formula	case	functional	remark	impurity segregation energy with respect to the substitutional position in bulk Ru (negative = attractive) [eV]
Ru Σ7 (0001) twist GB (hcp) with Ni	Ru-site substitution at the site of greatest compression, GB area per solute 1.33 nm²	r²SCAN	this method missed its lab check	-0.14